DFT results

Calculations on delafossite AgAlO2 (space group R-3m) with GGA-PBEsol yield an elastic constant C44 of 20.42 GPa, a highest zone-centre vibration of the computed cell of 695.5 cm⁻¹ and a Poisson's ratio (Hill average) of 0.333.

With PET-MAD-S 1.6+D3(BJ) (machine-learned potential), we obtain for RbAgPtF6 (space group P312) an elastic constant C11 of 41.37 GPa, an elastic constant C12 of 39.25 GPa, an elastic constant C13 of 19.49 GPa, an elastic constant C33 of 21.17 GPa and an elastic constant C44 of 12.23 GPa.